1. Hf2TiSiC4 in P3m1, No. 156, P3m1 ordering, 30% unlike pairs: GLLB-SC (remark: doubtful) direction-averaged hole mass m_h (harmonic mean) 2.940 m_e
2. C2H7NS in Cc, No. 9, external pressure of 3 GPa: r2SCAN+D3(BJ) direction-averaged hole mass m_h (harmonic mean) 1.182 m_e
3. chalcopyrite AgAlTe2, (100) biaxial strain, ε = -1.5%: r2SCAN-L direction-averaged hole mass m_h (harmonic mean) 0.341 m_e
4. Bi2OS2 in P4/nmm, No. 129, (001) biaxial strain, ε = -0.75%: LDA direction-averaged hole mass m_h (harmonic mean) 0.208 m_e
5. C6H2B2Cl2O4 in P-1, No. 2, external pressure of 4 GPa: rVV10 (remark: doubtful) direction-averaged hole mass m_h (harmonic mean) 1.265 m_e
6. Ga3AsSeS2 in Cm, No. 8: r2SCAN+rVV10 direction-averaged hole mass m_h (harmonic mean) 0.409 m_e
7. C7H6P2 in P21, No. 4: LDA (remark: doubtful) direction-averaged hole mass m_h (harmonic mean) 5.053 m_e
8. Ga2BN3 in Imm2: r²SCAN direction-averaged hole mass m_h (harmonic mean) 0.480 m_e
9. Al4GaP5 in I-4: vdW-DF3-opt1 direction-averaged hole mass m_h (harmonic mean) 0.316 m_e
10. RbNiO6I in P312, No. 149: HSE06 (remark: doubtful) direction-averaged hole mass m_h (harmonic mean) 8.479 m_e
11. Si2CN4 in Aea2, No. 41, -4.5% equibiaxial strain in (010), other strain components zero: GFN1-xTB (tight binding) direction-averaged hole mass m_h (harmonic mean) 2.252 m_e, strain energy 44.86 meV per atom, average in-plane stress (tensile positive) -10.90 GPa
12. Cu2ZnGeS2Se2 in P1: r²SCAN direction-averaged hole mass m_h (harmonic mean) 0.309 m_e
13. SrMoSe4 in I41/amd, No. 141: TASK direction-averaged hole mass m_h (harmonic mean) 1.633 m_e
14. C5H5FBrN in P21/m, No. 11: r2SCAN+D3(BJ) (remark: doubtful) direction-averaged hole mass m_h (harmonic mean) 2.500 m_e
15. monoclinic AgCNS, ε_[100] = +1.5%, uniaxial: r²SCAN direction-averaged hole mass m_h (harmonic mean) 1.338 m_e, strain energy 0.046 meV per atom, uniaxial stress (tension positive) 0.107 GPa
16. Mg2LaTaO6 in R-3, No. 148, ε_[11-20] = +3%, uniaxial: r2SCAN+rVV10 (remark: doubtful) direction-averaged hole mass m_h (harmonic mean) 2.594 m_e